Simulation summary

compound, space group, system, method, remark, result
Cs2LiFeCl6, Fm-3m, "(110) surface, 7.1 Å film", HSE, not the ground state, ionization potential 7.70 eV
V3TiO6, "R3m, no. 160", "point defect Mg_V (site 1 of 3), site fraction 1/9", r²SCAN, "doubtful: the cells may be in different spin or electronic states, so their differences needn't come from the stated change", substitution energy -0.86 eV
NbTi3N4, "Pm-3m, no. 221", -, AM05, -, density of states within about 0.4 eV of the Fermi level 0.440 states/eV per atom
Ti4LaBa3O12, "P4/mmm, no. 123", "neutral point defect V_Ba (site 2 of 3), 40-atom supercell, referenced to the pure elements", r²SCAN, doubtful: it includes the strain energy of another functional's geometry, formation energy 4.24 eV
GaTiF6, "R-3, no. 148", "point defect Sn_Ti, site fraction 1/4", r²SCAN, -, density of states within about 0.4 eV of the Fermi level 0.136 states/eV per atom; spin polarisation near the Fermi level 99.94 %; net spin moment of the cell 2 μB; largest spin moment on one atom 0.531 μB
Cu2BaSb2Se6, "P-1, no. 2", "(010)-oriented surface, 6.8 Å slab", HSE, -, calculated band gap 1.20 eV
Ga5AgCa6, "Cmmm, no. 65", "(100)-oriented surface, 7.7 Å slab", BEEF-vdW, doubtful: it includes the strain energy of another functional's geometry, surface energy 0.71 J/m2
Sn2Ni4Ca, "I4/mcm, no. 140", "(101)-oriented surface, 8.1 Å slab", HSE, doubtful: it includes the strain energy of another functional's geometry, surface energy 1.36 J/m2
SnNiCoZr, "F-43m, no. 216", -, r2SCAN+rVV10, "doubtful: a missing or small moment may come from starting with too little spin, or none", density of states within about 0.4 eV of the Fermi level 0.891 states/eV per atom
ZrIrGa2, Cmcm, "Sc substituting for Zr, 1 in 8", HSE, -, density of states within about 0.4 eV of the Fermi level 0.373 states/eV per atom
Pd2Co6Fe, "C2/m, no. 12", -, r²SCAN, -, mean distance from Pd to its 12 nearest neighbours 2.612 Å
ZnAg2SiO4, "I-4, no. 82", "(100)-oriented surface, 4.9 Å slab", GGA-PBEsol, -, electron affinity 3.92 eV
MgBa5, "P4/mmm, no. 123", "(110)-oriented surface, 6.1 Å slab", HISS, doubtful, density of states within about 0.2 eV of the Fermi level 1.048 states/eV per atom
La6SeSO6, "R3, no. 146", -, HSE, -, volume 21.3 Å³/atom
In3Ga2As4Sb, R3m, "(11-20) surface, 6.4 Å film", MS0, -, calculated band gap 0.55 eV
Al6GaP6Sb, "Cm, no. 8", "point defect In_Al (site 4 of 6), site fraction 1/18", PBEsol+D3, doubtful: it includes the strain energy of another functional's geometry, substitution energy 0.72 eV